Calculated properties

crystal & space group & case & theory & remark & result \\
\hline
tetragonal Ir2CaSi2 & I4/mmm & (101) surface, Si-terminated, with Ir beneath & r2SCAN & - & mean in-plane tensile surface stress -1.0 N/m \\
tetragonal AlAg2BS4 & I-4 & silicon dopant on an aluminum site & r2SCAN with HSE06 band edges & further charges may be stable & (+/-) transition level above the valence band 2.31 eV; (+/-) transition level below the conduction band 0.92 eV \\
orthorhombic SnCdCu2Se2S2 & Fmm2 & nitrogen dopant on a selenium site, Δμ at the growth limit of lowest defect ΔHf & r2SCAN with HSE06 band edges & - & formation energy with the Fermi level at midgap 3.00 eV \\
tetragonal ZnLaSbO & P4/nmm & aluminum dopant on a zinc site & r2SCAN with HSE06 band edges & - & (+/0) donor level above the valence band 0.58 eV; donor ionization energy (+/0) 0.00 eV \\
WC-type niobium nitride & - & dilute Al impurity & r2SCAN & it replaces Nb; with a chemical potential of -1.63 eV for the replaced atom & solution energy E_sol (elemental solute reference) 1.15 eV \\
rhombohedral RhCaF6 & R-3 & (0001) surface, Ca-terminated, with 3 F beneath, from the bulk band edges & r2SCAN & - & VBM depth below vacuum 7.35 eV \\
monoclinic Ta2Ca4O9 & P21/c & (10-2) surface, Ca2O-terminated, with O beneath and, on the other side, CaO-terminated, with 2 O beneath & r2SCAN & - & mean surface energy γ 1.21 J/m2; E − E_VBM of occupied surface states 0.32 eV; half the trace of the mean surface stress tensor (tensile positive) -0.6 N/m \\
orthorhombic indium vanadate (InVO4) & Cmcm & (010) surface, terminated by a half-occupied layer of In, with 2 O beneath & r2SCAN & - & out-of-plane displacement of outer indium atoms (positive away from the slab centre) -1.50 Å \\
diamond cubic tin & - & dilute Zr impurity & r2SCAN & it replaces Sn & solution energy E_sol (elemental solute reference) 1.63 eV; solution energy referenced to the solute chemical potential at saturation 2.93 eV; volume change 5.0 Å³ per solute atom \\
monoclinic Al2Cu2Te3S & C2 & (11-1) surface, CuAlTeS-terminated, with Al beneath and, on the other side, Cu-terminated, with Te beneath & r2SCAN+rVV10 & - & mean surface energy γ 0.54 J/m2; offset of the empty surface band minimum below the bulk CBM 0.41 eV; half the trace of the mean surface stress tensor (tensile positive) 0.3 N/m \\
A15 IrMo3 & - & (111) surface, terminated by a half-occupied layer of Ir, with 3 Mo beneath & r2SCAN & - & surface energy γ 3.05 J/m2 \\
orthorhombic CuLa3 & Cmcm & (001) surface, La-terminated, with LaCu beneath & r2SCAN & - & surface energy γ 0.87 J/m2 \\
orthorhombic Nb2B3 & Cmcm & (010) surface, Nb-terminated, with B beneath & r2SCAN & - & mean in-plane tensile surface stress 5.2 N/m \\
double perovskite ScCa2SbO6 & - & zirconium dopant on a scandium site & DD-RSH-CAM & - & (+/-) transition level above the valence band 6.23 eV; (+/-) transition level below the conduction band 1.26 eV \\
dolomite CaMg(CO3)2 & R-3 & (01-12) surface, ending in C over O, from the bulk band edges & r2SCAN & - & VBM depth below vacuum 7.88 eV \\
half-Heusler TaCoSn & F-43m & C on Sn's site, in the growth that favours it most & r2SCAN with HSE06 band edges & further charges may be stable & formation energy at the VBM for charge state 0 5.17 eV; formation energy at the VBM for charge state -1 6.75 eV; formation energy at the VBM for charge state -2 8.25 eV \\
orthorhombic zinc monoarsenide & - & vacant arsenic site & r2SCAN with HSE06 band edges & - & (+/-) transition level above the valence band 0.29 eV; (+/-) transition level below the conduction band 0.61 eV; (-/2-) double acceptor level above the valence band 0.38 eV; (-/2-) double acceptor level below the conduction band 0.52 eV; (2-/3-) triple acceptor level above the valence band 0.45 eV; (2-/3-) triple acceptor level below the conduction band 0.45 eV \\
monoclinic Sn2TeSe6 & C2/m & fluorine dopant on a selenium site, 4i site at (0.17, 0, 0.09), under the growth conditions most favorable for the defect & r2SCAN+rVV10 with HSE06 band edges & further charges may be stable & formation energy at the VBM for charge state +1 0.27 eV; formation energy at the VBM for charge state 0 0.86 eV \\
cubic Zn4P6N12Se & I-43m & (100) surface, terminated by 2 N, with P4Se beneath & r2SCAN & - & work function Φ 6.51 eV \\
tetragonal Al6RhLa & P4/mmm & (100) surface, LaRhAl2-terminated, with 4 Al beneath & r2SCAN & - & work function Φ 3.78 eV \\
rhombohedral Ni2BiTe2 & R-3m & - & r2SCAN+rVV10 & - & closest Ni–Te contact distance 2.48 Å; closest Bi–Ni contact distance 2.82 Å \\
beta-gallium(III) oxide & C2/m & interstitial hydrogen atom adjacent to a sulfur dopant on an oxygen site & r2SCAN & at or just beyond a band edge in HSE06 & (+/-) transition level above the valence band 3.61 eV \\
Ag2CdSiSe3S & Cm & (001) surface, ending in half a plane of Ag over 2 Se, from the bulk band edges & r2SCAN+rVV10 & - & EA 4.10 eV \\
triclinic Sn2CaF6 & P-1 & indium dopant on a tin site, 2i site at (0.49, 0.24, 0.13), under the growth conditions most favorable for the defect & r2SCAN+rVV10 with HSE06 band edges & - & formation energy with the Fermi level at midgap 0.75 eV \\